Formula & Symmetry & Theory & Result \\
\hline
lithium hexafluororhodate(IV) & P4$_2$/mnm & GGA-PBE & largest atomic moment 0.53 μB; magnetisation 0.11 T; size of the spin polarisation at Fermi level 100 %; lead of parallel spins over the best other order 4 meV per magnetic atom \\
Sr$_2$GaOsO$_6$ & C2 & r2SCAN+rVV10 & largest atomic moment 1.15 μB; magnetisation 0.00 T; lead of parallel spins over the best other order -233 meV per magnetic atom \\